First-principles data

In2TeSe (#8), shear strain of +3.38% between the [001] and [010] directions by r2SCAN+D3(BJ) => mean NN distance 2.697 angstrom, shortest In–neighbor distance in the first coordination shell 2.651 angstrom, maximum distance from In to its first-shell neighbors 2.840 angstrom
Y2AgGa intermetallic (#123) by GGA-PBEsol => elastic stiffness coefficient c13 60.81 GPa, elastic stiffness coefficient c33 109.0 GPa, elastic stiffness coefficient c44 44.41 GPa, polycrystalline Poisson's ratio ν (Hill average) 0.297, polycrystalline longitudinal elastic wave velocity vl 4.258 km/s, transverse acoustic velocity vT in polycrystalline form 2.288 km/s